When Br1 H1 Hf1 Se1 in R3m is calculated with LDA, the second-order elastic constant C13 is 13.19 GPa, the second-order elastic constant C33 is 54.41 GPa, the second-order elastic constant C44 is 14.45 GPa and the ν_H is 0.238.
We ran PBEsol on Li3Hg2In3Se8 in P-4 and found that its second-order elastic constant C13 is 32.53 GPa, its second-order elastic constant C33 is 49.30 GPa, its second-order elastic constant C44 is 20.14 GPa, its ν_H is 0.340, its polycrystalline longitudinal sound velocity is 3.152 km s⁻¹ and its transverse elastic wave velocity in the polycrystal is 1.553 km s⁻¹.